tetragonal silver cadmium gallium telluride AgCd2GaTe4 (I-42m, no. 121), temperature: 900, bands: hse06, carriers: holes, doping: 19
functional: AMSET without the carriers' screening of phonons (r2SCAN's bands fitted to HSE06's, with spin-orbit coupling)
S (AMSET, p = 10¹⁹ cm⁻³, T = 900 K): 418 μV/K
p-type PF_max (AMSET, 900 K): 15.9 μW/(cm K²)
maximum p-type power factor along the best axis at 900 K from AMSET: 16.1 μW/(cm K²)
thermoelectric power factor (PF) anisotropy ratio, best/worst axis, with hole doping optimized for the best axis (AMSET, T = 900 K): 1.0
peak p-type ZT at 900 K with an assumed lattice thermal conductivity: 0.89

hexagonal sodium beryllium antimonide NaBeSb (P63/mmc, no. 194), temperature: 900, bands: hse06, carriers: holes, doping: 19
functional: AMSET without the carriers' screening of phonons (r2SCAN's bands fitted to HSE06's, without spin-orbit coupling)
S (AMSET, p = 10¹⁹ cm⁻³, T = 900 K): 477 μV/K
p-type PF_max (AMSET, 900 K): 40.4 μW/(cm K²)
maximum p-type power factor along the best axis at 900 K from AMSET: 53.1 μW/(cm K²)
thermoelectric power factor (PF) anisotropy ratio, best/worst axis, with hole doping optimized for the best axis (AMSET, T = 900 K): 2.8
peak p-type ZT at 900 K with an assumed lattice thermal conductivity: 1.26

hexagonal rubidium calcium arsenide RbCaAs (P63/mmc, no. 194), temperature: 900, bands: hse06, carriers: holes, doping: 19
functional: AMSET without the carriers' screening of phonons (r2SCAN's bands fitted to HSE06's, with spin-orbit coupling)
S (AMSET, p = 10¹⁹ cm⁻³, T = 900 K): 266 μV/K
p-type PF_max (AMSET, 900 K): 2.6 μW/(cm K²)
maximum p-type power factor along the best axis at 900 K from AMSET: 4.5 μW/(cm K²)
thermoelectric power factor (PF) anisotropy ratio, best/worst axis, with hole doping optimized for the best axis (AMSET, T = 900 K): 2.8
peak p-type ZT at 900 K with an assumed lattice thermal conductivity: 0.20

monoclinic lead copper oxide PbCu2O2 (C2/c, no. 15), temperature: 900, bands: hse06, carriers: holes, doping: 19
functional: AMSET without the carriers' screening of phonons (r2SCAN's bands fitted to HSE06's, with spin-orbit coupling)
S (AMSET, p = 10¹⁹ cm⁻³, T = 900 K): 623 μV/K
p-type PF_max (AMSET, 900 K): 3.8 μW/(cm K²)
maximum p-type power factor along the best axis at 900 K from AMSET: 5.4 μW/(cm K²)
thermoelectric power factor (PF) anisotropy ratio, best/worst axis, with hole doping optimized for the best axis (AMSET, T = 900 K): 2.2
peak p-type ZT at 900 K with an assumed lattice thermal conductivity: 0.32

tetragonal Zn2PbSiAs4 (I-4, no. 82), temperature: 900, bands: hse06, carriers: holes, doping: 19
functional: AMSET without the carriers' screening of phonons (r2SCAN's bands fitted to HSE06's, with spin-orbit coupling)
S (AMSET, p = 10¹⁹ cm⁻³, T = 900 K): 395 μV/K
p-type PF_max (AMSET, 900 K): 56.0 μW/(cm K²)
maximum p-type power factor along the best axis at 900 K from AMSET: 56.9 μW/(cm K²)
thermoelectric power factor (PF) anisotropy ratio, best/worst axis, with hole doping optimized for the best axis (AMSET, T = 900 K): 1.0
peak p-type ZT at 900 K with an assumed lattice thermal conductivity: 1.74

orthorhombic ZnAlPSe (Pca21, no. 29), temperature: 900, bands: hse06, carriers: holes, doping: 19
functional: AMSET without the carriers' screening of phonons (r2SCAN's bands fitted to HSE06's, with spin-orbit coupling)
S (AMSET, p = 10¹⁹ cm⁻³, T = 900 K): 479 μV/K
p-type PF_max (AMSET, 900 K): 14.5 μW/(cm K²)
maximum p-type power factor along the best axis at 900 K from AMSET: 16.4 μW/(cm K²)
thermoelectric power factor (PF) anisotropy ratio, best/worst axis, with hole doping optimized for the best axis (AMSET, T = 900 K): 1.3
peak p-type ZT at 900 K with an assumed lattice thermal conductivity: 0.72

tetragonal magnesium cadmium zinc telluride MgCdZn2Te4 (I-4, no. 82), temperature: 900, bands: hse06, carriers: holes, doping: 19
functional: AMSET without the carriers' screening of phonons (r2SCAN's bands fitted to HSE06's, with spin-orbit coupling)
S (AMSET, p = 10¹⁹ cm⁻³, T = 900 K): 442 μV/K
p-type PF_max (AMSET, 900 K): 15.0 μW/(cm K²)
maximum p-type power factor along the best axis at 900 K from AMSET: 15.3 μW/(cm K²)
thermoelectric power factor (PF) anisotropy ratio, best/worst axis, with hole doping optimized for the best axis (AMSET, T = 900 K): 1.1
peak p-type ZT at 900 K with an assumed lattice thermal conductivity: 0.81

orthorhombic ordered Mg0.8Zn0.2Se (Cmc21, no. 36), temperature: 900, bands: hse06, carriers: holes, doping: 19
functional: AMSET without the carriers' screening of phonons (r2SCAN's bands fitted to HSE06's, with spin-orbit coupling)
S (AMSET, p = 10¹⁹ cm⁻³, T = 900 K): 501 μV/K
p-type PF_max (AMSET, 900 K): 4.4 μW/(cm K²)
maximum p-type power factor along the best axis at 900 K from AMSET: 6.8 μW/(cm K²)
thermoelectric power factor (PF) anisotropy ratio, best/worst axis, with hole doping optimized for the best axis (AMSET, T = 900 K): 3.6
peak p-type ZT at 900 K with an assumed lattice thermal conductivity: 0.34

hexagonal Ba3BiBO3 (P63/mmc, no. 194), temperature: 900, bands: hse06, carriers: holes, doping: 19
functional: AMSET without the carriers' screening of phonons (r2SCAN's bands fitted to HSE06's, without spin-orbit coupling)
S (AMSET, p = 10¹⁹ cm⁻³, T = 900 K): 555 μV/K
p-type PF_max (AMSET, 900 K): 5.1 μW/(cm K²)
maximum p-type power factor along the best axis at 900 K from AMSET: 10.7 μW/(cm K²)
thermoelectric power factor (PF) anisotropy ratio, best/worst axis, with hole doping optimized for the best axis (AMSET, T = 900 K): 4.5
peak p-type ZT at 900 K with an assumed lattice thermal conductivity: 0.39

orthorhombic rubidium tin arsenide RbSn3As3 (Pnma, no. 62), temperature: 900, bands: hse06, carriers: holes, doping: 19
functional: AMSET without the carriers' screening of phonons (r2SCAN's bands fitted to HSE06's, with spin-orbit coupling)
S (AMSET, p = 10¹⁹ cm⁻³, T = 900 K): 426 μV/K
p-type PF_max (AMSET, 900 K): 8.9 μW/(cm K²)
maximum p-type power factor along the best axis at 900 K from AMSET: 22.8 μW/(cm K²)
thermoelectric power factor (PF) anisotropy ratio, best/worst axis, with hole doping optimized for the best axis (AMSET, T = 900 K): 11.3
peak p-type ZT at 900 K with an assumed lattice thermal conductivity: 0.59

orthorhombic zirconium tin oxide ZrSnO4 (Cmmm, no. 65)
functional: AMSET without the carriers' screening of phonons (r2SCAN's bands fitted to HSE06's, with spin-orbit coupling)
S (AMSET, p = 10¹⁹ cm⁻³, T = 900 K): 481 μV/K
hole POP scattering rate at 900 K (undoped crystal): 813.5 per ps
ratio of POP to total scattering rate for holes in the pristine crystal at T = 900 K: 99 %

orthorhombic SiSe (Pnma, no. 62)
functional: AMSET without the carriers' screening of phonons (r2SCAN's bands fitted to HSE06's, with spin-orbit coupling)
S (AMSET, p = 10¹⁹ cm⁻³, T = 900 K): -1 μV/K
hole POP scattering rate at 900 K (undoped crystal): 101.8 per ps
ratio of POP to total scattering rate for holes in the pristine crystal at T = 900 K: 57 %
σ (p = 10¹⁹ cm⁻³, 900 K, AMSET): 57 S/cm

trigonal Al2CS (P-3m1, no. 164), temperature: 900, bands: hse06, carriers: holes, doping: 19
functional: AMSET without the carriers' screening of phonons (r2SCAN's bands fitted to HSE06's, with spin-orbit coupling)
S (AMSET, p = 10¹⁹ cm⁻³, T = 900 K): 577 μV/K
p-type PF_max (AMSET, 900 K): 11.5 μW/(cm K²)
maximum p-type power factor along the best axis at 900 K from AMSET: 17.1 μW/(cm K²)
thermoelectric power factor (PF) anisotropy ratio, best/worst axis, with hole doping optimized for the best axis (AMSET, T = 900 K): 83.3
peak p-type ZT at 900 K with an assumed lattice thermal conductivity: 0.72

tetragonal Ag2MgSiTe4 (I-4, no. 82), temperature: 900, bands: hse06, carriers: holes, doping: 19
functional: AMSET without the carriers' screening of phonons (r2SCAN's bands fitted to HSE06's, with spin-orbit coupling)
S (AMSET, p = 10¹⁹ cm⁻³, T = 900 K): 463 μV/K
p-type PF_max (AMSET, 900 K): 13.7 μW/(cm K²)
maximum p-type power factor along the best axis at 900 K from AMSET: 15.3 μW/(cm K²)
thermoelectric power factor (PF) anisotropy ratio, best/worst axis, with hole doping optimized for the best axis (AMSET, T = 900 K): 1.2
peak p-type ZT at 900 K with an assumed lattice thermal conductivity: 0.86

monoclinic mercury cadmium zinc telluride Hg2Cd2ZnTe5 (C2, no. 5), temperature: 900, bands: hse06, carriers: holes, doping: 19
functional: AMSET without the carriers' screening of phonons (r2SCAN's bands fitted to HSE06's, with spin-orbit coupling)
S (AMSET, p = 10¹⁹ cm⁻³, T = 900 K): 407 μV/K
p-type PF_max (AMSET, 900 K): 14.3 μW/(cm K²)
maximum p-type power factor along the best axis at 900 K from AMSET: 14.8 μW/(cm K²)
thermoelectric power factor (PF) anisotropy ratio, best/worst axis, with hole doping optimized for the best axis (AMSET, T = 900 K): 1.1
peak p-type ZT at 900 K with an assumed lattice thermal conductivity: 0.80

trigonal MgSb4Se7 (P-3m1, no. 164), temperature: 900, bands: hse06, carriers: holes, doping: 19
functional: AMSET without the carriers' screening of phonons (r2SCAN's bands fitted to HSE06's, with spin-orbit coupling)
S (AMSET, p = 10¹⁹ cm⁻³, T = 900 K): 237 μV/K
p-type PF_max (AMSET, 900 K): 5.1 μW/(cm K²)
maximum p-type power factor along the best axis at 900 K from AMSET: 7.9 μW/(cm K²)
thermoelectric power factor (PF) anisotropy ratio, best/worst axis, with hole doping optimized for the best axis (AMSET, T = 900 K): 7.8
peak p-type ZT at 900 K with an assumed lattice thermal conductivity: 0.24